Simulation summary

CdZnSeTe [P3m1], Ga substituting for Zn (next to 1 Se and 3 Te), 1 in 8 / MACE-MPA-0 (machine-learned potential) / substitution energy: 0.5 eV
GaAl$_{4}$P$_{5}$ [I$\bar{4}$m2], (100) slab, thickness t = 3.9 Å / DFT (PBE) / ionization energy: 6.0 eV
Cr$_{2}$AsPS$_{8}$, two-dimensional structure / DFT (PBEsol) / magnetic moment: 0.5 μB per atom
TaTi$_{3}$Si$_{4}$ [Pmmm], neutral Ti-on-Ta antisite defect ($\mathrm{Ti_{Ta}}$), relative to the pure elements, supercell of 32 atoms / PET-MAD-S 1.6 (machine-learned potential) / formation energy: -0.7 eV
ZrSi$_{2}$O$_{6}$ [C222] / HSE03 / calculated band gap: 6.4 eV
indium(III) antimonide, thin film exposing the (100) face, thickness ≈ 12 Å, P substituted for the outermost Sb / RPBE / density of states within about 0.2 eV of the Fermi level: 0.530 states/eV per atom
FePtNi [P3m1] / EAM (force field) / elastic constant C44: 44.58 GPa / Poisson's ratio (Hill average): 0.372 / longitudinal speed of sound in a polycrystal: 4.068 km/s / transverse speed of sound in a polycrystal: 1.836 km/s / elastic Debye temperature: 268.2 K
SnPtS$_{4}$, two-dimensional structure / SCAN / electron affinity: 4.8 eV
BaCdSbF [P4/nmm], (100) slab, thickness t = 9.3 Å / PBE+D3(BJ) (remark: doubtful: it includes the strain energy of another functional's geometry) / surface energy: 0.8 J/m²
GeCrTe$_{3}$ [R$\bar{3}$], two-dimensional structure, number of layers: 2 / LDA+U / calculated band gap: 0.3 eV; vs observed: bulk GeCrTe3 (R-3): band gap 0.6 eV (indirect, approximate)
VGeSn [Fdd2] / DFT (PBEsol) / density of states within about 0.2 eV of the Fermi level: 0.677 states/eV per atom / spin polarisation near the Fermi level: 31.65 % / largest spin moment on one atom: 0.601 μB
HfTiN$_{2}$ [P4/mmm], substitutional O on the N site ($\mathrm{O_{N}}$) (next to 4 Hf and 2 Ti), 1 out of 16 / DFT (PBE) / substitution energy: -1.3 eV
PdPtGe$_{2}$ [Pmn2$_{1}$], (100) slab, thickness t = 3.6 Å / DFT (PBE) / work function: 4.9 eV
Zn$_{3}$STe$_{2}$ [C222] / DFT (PBEsol) / electron effective mass: 0.11 electron masses
Li$_{2}$NbOsO$_{6}$ [R3], substitutional Pt on the Li site ($\mathrm{Pt_{Li}}$) (site 1 of 2), 1 out of 8 / DFT-LDA (remark: doubtful) / density of states within about 0.4 eV of the Fermi level: 0.516 states/eV per atom
hexagonal diamond (carbon), (10$\bar{1}$1) slab, H-capped slab of thickness 8.7 Å / DFT (r2SCAN) / ionization energy: 3.3 eV
Ga$_{2}$AlAs$_{3}$ [Imm2], (010) slab, thickness t = 12.2 Å / DFT (PBE) / ionization energy: 5.1 eV
Fe$_{2}$Co, thin film exposing the (010) face, film thickness ~8 Å, {110}-oriented with respect to the parent cubic axes, Ru in place of the outermost Fe / DFT (PBEsol) / magnetic moment: 1.4 μB per atom
InGaNAs [P3m1], (11$\bar{2}$0) slab, thickness t = 5.6 Å / revPBE+D3(BJ) / ionization energy: 4.7 eV
greenockite (cadmium(II) sulfide), (11$\bar{2}$0) slab, thickness t = 8.4 Å / DFT (PBE) / surface energy: 0.3 J/m²
MoNbTe$_{4}$ [P$\bar{6}$m2], neutral Te vacancy ($\mathrm{V_{Te}}$) (next to 3 Nb), relative to the pure elements, supercell of 24 atoms / MACE-MPA-0 (machine-learned potential) (remark: doubtful: it includes the strain energy of another functional's geometry) / formation energy: 2.4 eV
TaWMo$_{2}$Si$_{8}$ [Cmm2], (010) slab, thickness t = 7.9 Å / r²SCAN+rVV10 (remark: doubtful: it includes the strain energy of another functional's geometry) / surface energy: 2.6 J/m²
dhcp aluminium [P6$_{3}$/mmc], (10$\bar{1}$0) slab, thickness t = 12.4 Å / DFT (PBE) / work function: 4.1 eV; vs observed: Al (phase not stated): work function 4.25 eV (vacuum work function)
Si3Ge5 [P-43m] / DFT (PBEsol) / elastic Debye temperature: 420.3 K